[HSE12s] Sn3Ge2C (I-4m2), -1% [001] uniaxial strain: calculated band gap = 0.0 eV
[r2SCANh] Rb4Cs2OTe2 (C2/m): calculated band gap = 2.5 eV
[DFT-HSE06] PbSrNa2Cl6 (R3), strained +2.25% in shear between [11-20] and [1-100]: calculated band gap = 5.4 eV
[DFT-HSE06] cadmium pyrophosphate (Cd2P2O7) (C2/m), constrained to the Co2P2O7 lattice: calculated band gap = 5.4 eV
[HSE12] TiTlAuAg2Se4 (P-42m): calculated band gap = 2.1 eV
[DFT-HSE06] Zn3CaTe4 (Pm): calculated band gap = 1.9 eV
[DFT-HSE06] Cs2KMoBr4F2 (I4/mmm): calculated band gap = 2.9 eV
[DFT (LDA)] NaH2N (P-42_1m), -0.5% equibiaxial strain in (001): calculated band gap = 2.8 eV